First-principles data

Q: What does r²SCAN give for CaO6Sn2Sr [Pmn2_1] (remark: signs depend on the cell's orientation)?
A: The electronic part of the linear electro-optic coefficient r33 is -0.22 pm/V, the electronic part of the linear electro-optic coefficient r51 is 0.02 pm/V, the electronic part of the linear electro-optic coefficient r23 is 0.03 pm/V, the electronic part of the linear electro-optic coefficient r42 is 0.03 pm/V and the electronic part of the linear electro-optic coefficient r13 is 0.02 pm/V.

Task: estimate the r²SCAN and r²SCAN+rVV10 result for CuAlP2Se6 [R3] (remark: signs depend on the cell's orientation).
Answer: electronic part of the linear electro-optic coefficient r33 0.95 pm/V, electronic part of the linear electro-optic coefficient r22 1.58 pm/V, electronic part of the linear electro-optic coefficient r51 -0.30 pm/V, electronic part of the linear electro-optic coefficient r13 -0.16 pm/V, electronic part of the linear electro-optic coefficient r11 -0.05 pm/V and electronic part of the linear electro-optic coefficient r41 0.00 pm/V

Q: What does r²SCAN and r²SCAN+rVV10 give for In2AlAs3 [I-4m2] (remark: signs depend on the cell's orientation)?
A: The electronic part of the linear electro-optic coefficient r51 is -2.98 pm/V and the electronic part of the linear electro-optic coefficient r13 is -2.95 pm/V.

Task: estimate the r²SCAN and r²SCAN+rVV10 result for AgGaMg2Te4 [I-42m] (remark: signs depend on the cell's orientation).
Answer: electronic part of the linear electro-optic coefficient r63 3.27 pm/V and electronic part of the linear electro-optic coefficient r41 3.41 pm/V